DFT results

D03 Fe3Al, +1% (001) biaxial strain
functional: SevenNet-0 (machine-learned potential)
E_strained − E_unstrained: 0.763 meV atom⁻¹
mean in-plane normal stress in the tension-positive convention: 1.060 GPa

Cu2HgSnSe2Te2 (Fmm2), uniaxial strain ε = +0.5% along [010]
functional: DFT-HSE06
E_strained − E_unstrained: 0.125 meV atom⁻¹
uniaxial stress σ (positive in tension): 0.289 GPa

Fr6H2BrCl3 (Cm), +3% biaxial strain in the (100) plane
functional: DFT-PBEsol
E_strained − E_unstrained: 3.145 meV atom⁻¹
mean in-plane normal stress in the tension-positive convention: 0.403 GPa

NaCl-type CdS, under uniaxial strain of +4.5% in the [001] direction, other dimensions fixed
functional: PBEsol+D3(BJ)
E_strained − E_unstrained: 15.88 meV atom⁻¹
uniaxial stress σ (positive in tension): 5.700 GPa

NbP2 (C2/m), uniaxial strain ε = +3.6% along [010]
functional: optB88-vdW
E_strained − E_unstrained: 12.83 meV atom⁻¹
uniaxial stress σ (positive in tension): 6.910 GPa

MgAlIn2 (I-4m2), +1.5% biaxial strain in the (001) plane
functional: DFT (LDA)
remark: doubtful
E_strained − E_unstrained: 1.962 meV atom⁻¹

GaAl2N3 (I4/mmm), -1.6% biaxial strain in the (001) plane
functional: PET-OMAD-S (machine-learned potential)
E_strained − E_unstrained: 6.549 meV atom⁻¹
mean in-plane normal stress in the tension-positive convention: -7.949 GPa

B3PAsSb (P3m1), uniaxial strain ε = +1.6% along [0001]
functional: DFT-r2SCAN
E_strained − E_unstrained: 3.633 meV atom⁻¹
uniaxial stress σ (positive in tension): 5.050 GPa

rock-salt MgO, uniaxial strain ε = +2% along [001]
functional: DFT-PBEsol
E_strained − E_unstrained: 2.641 meV atom⁻¹
uniaxial stress σ (positive in tension): 4.413 GPa

L12 TiPd3 (Pm-3m), (001)-plane biaxial strain: +2%, cell clamped out of plane
functional: SevenNet-l3i5 (machine-learned potential)
E_strained − E_unstrained: 13.12 meV atom⁻¹
mean in-plane normal stress in the tension-positive convention: 6.594 GPa

Sc3InN4 (Cmmm), +4.5% biaxial strain in the (001) plane
functional: DFT-r2SCAN
E_strained − E_unstrained: 61.66 meV atom⁻¹
mean in-plane normal stress in the tension-positive convention: 17.74 GPa

InGaN2 (R-3m), (10-10)-plane biaxial strain: +1.6%, cell clamped out of plane
functional: DFT-PBEsol
E_strained − E_unstrained: 6.903 meV atom⁻¹
mean in-plane normal stress in the tension-positive convention: 6.644 GPa

2H-ZnS, +2% (10-10) biaxial strain
functional: Stillinger-Weber (force field)
E_strained − E_unstrained: 4.515 meV atom⁻¹
mean in-plane normal stress in the tension-positive convention: 1.818 GPa

half-Heusler HfPtGe, under uniaxial strain of +3.6% in the [001] direction, other dimensions fixed
functional: PET-OMAD-S (machine-learned potential)
E_strained − E_unstrained: 15.29 meV atom⁻¹
uniaxial stress σ (positive in tension): 6.946 GPa

HgMg3Se3Te (P3m1), -2.4% biaxial strain in the (11-20) plane
functional: PBEsol+D3
remark: doubtful: this method may have relaxed the cell to another structure than the given one
E_strained − E_unstrained: 1.571 meV atom⁻¹
mean in-plane normal stress in the tension-positive convention: -0.286 GPa

ZnN6 (C2), -0.8% (001) biaxial strain
functional: DFT-r2SCAN
E_strained − E_unstrained: 0.285 meV atom⁻¹
mean in-plane normal stress in the tension-positive convention: -0.404 GPa